Simulation summary

According to r²SCAN+rVV10, Ti2Te3S (space group Pm) has a net magnetic moment μ of 0.00 μB per atom.
At the r²SCAN+rVV10 level, C3HB2N2 (space group P-3m1, No. 164) shows a net magnetic moment μ of 0.00 μB per atom.
At the r²SCANh level, Cd31Be7Ga2S40 (cadmium beryllium gallium sulfide) (space group P1, No. 1) shows a net magnetic moment μ of 0.00 μB per atom.
At the r²SCAN level, La3Bi5Sc7IrO24 (space group P1, No. 1) shows a net magnetic moment μ of 0.00 μB per atom.
At the r²SCAN level, La4NiN2 (lanthanum nickel nitride) (space group Cmcm, No. 63) (remark: the magnetic order is undecided) shows a net magnetic moment μ of 0.07 μB per atom.
According to r²SCAN, KLaMgWO6 (space group Pc, No. 7) has a net magnetic moment μ of 0.00 μB per atom.
At the r²SCAN+rVV10 level, Ba(O2)2 (space group P63/mmc, No. 194) shows a net magnetic moment μ of 0.40 μB per atom.
At the r²SCAN+rVV10 level, RbIrSe2 (rubidium iridium selenide) (space group R-3m, No. 166) shows a net magnetic moment μ of 0.00 μB per atom.
At the r²SCAN+rVV10 level, ordered Hg0.5Cd0.5Te0.2S0.8 (space group C2, No. 5) shows a net magnetic moment μ of 0.00 μB per atom.
At the r²SCAN level, Ti2BN (space group P63/mmc, No. 194) shows a net magnetic moment μ of 0.00 μB per atom.
At the r²SCAN level, CsMgVO4 (space group Pnma) shows a net magnetic moment μ of 0.00 μB per atom.
According to r²SCAN, GdAl23Si6O48 (space group Pm, No. 6) (remark: the magnetic order is undecided) has a net magnetic moment μ of 0.09 μB per atom.
According to HSE06+D3, ordered In0.5Ga0.5O2H (space group P21/m, No. 11) has a net magnetic moment μ of 0.00 μB per atom.
At the r²SCAN level, Tc3C2 (technetium carbide) (space group P63/mmc, No. 194) shows a net magnetic moment μ of 0.00 μB per atom.
At the r²SCAN+rVV10 level, BeReON2H (space group R3m, No. 160) shows a net magnetic moment μ of 0.00 μB per atom.
According to r²SCAN, intermetallic Mn7Co (space group Im-3m, No. 229) has a net magnetic moment μ of 0.71 μB per atom.